## ZnGaAlTe3Se [P1], hole carriers
HSE06 + spin-orbit coupling results
thermoelectric power (TEP) at 900 K with doping of 1e+18 per cubic centimetre: 640 uV/K
thermoelectric power (TEP) at 900 K with doping of 1e+19 per cubic centimetre: 443 uV/K
thermoelectric power (TEP) at 900 K with doping of 1e+20 per cubic centimetre: 260 uV/K
thermoelectric power (TEP) at 900 K with doping of 1e+21 per cubic centimetre: 118 uV/K

## BaNpO4(OH)·H2O [P-1], hole carriers
HSE06 + spin-orbit coupling results
thermoelectric power (TEP) at 900 K with doping of 1e+18 per cubic centimetre: 772 uV/K
thermoelectric power (TEP) at 900 K with doping of 1e+19 per cubic centimetre: 574 uV/K
thermoelectric power (TEP) at 900 K with doping of 1e+20 per cubic centimetre: 376 uV/K
thermoelectric power (TEP) at 900 K with doping of 1e+21 per cubic centimetre: 178 uV/K

## WO3 [P63/mcm], holes
HSE06 + spin-orbit coupling results
thermoelectric power (TEP) at 900 K with doping of 1e+18 per cubic centimetre: 808 uV/K
thermoelectric power (TEP) at 900 K with doping of 1e+19 per cubic centimetre: 609 uV/K
thermoelectric power (TEP) at 900 K with doping of 1e+20 per cubic centimetre: 411 uV/K
thermoelectric power (TEP) at 900 K with doping of 1e+21 per cubic centimetre: 211 uV/K

## BaAu2P4 [Fddd], hole carriers
r2SCAN + spin-orbit coupling results
remark: The undoped crystal's own electrons and holes change the coefficient by 10 μV/K or more up to 10¹⁸ per cm³ at 600 K and up to 10¹⁹ at 900 K, and the second set's often at heavier doping and lower temperature too. Those values hang on the gap, and on giving electrons and holes the same relaxation time. r2SCAN usually makes a gap too narrow. HSE06 gives these bands a gap of 0.75 eV
thermoelectric power (TEP) at 900 K with doping of 1e+18 per cubic centimetre: 168 uV/K
thermoelectric power (TEP) at 900 K with doping of 1e+19 per cubic centimetre: 265 uV/K
thermoelectric power (TEP) at 900 K with doping of 1e+20 per cubic centimetre: 225 uV/K
thermoelectric power (TEP) at 900 K with doping of 1e+21 per cubic centimetre: 62 uV/K